Within LDA, gamma-TiAl in P4/mmm is found to have a D(E) averaged from about 0.2 eV below to about 0.2 eV above EF of 0.894 states/eV per atom and a mean Fermi speed of 3.748 10⁵ m/s.
Within SCAN, Al2 Co1 Ni1 in P4/mmm, no. 123 is found to have a D(E) averaged from about 0.2 eV below to about 0.2 eV above EF of 0.352 states/eV per atom, a mean Fermi speed of 6.528 10⁵ m/s, a spin polarisation of the electronic states near the Fermi level of 16.00 % and a largest atomic spin magnetic moment of 0.811 μ_B.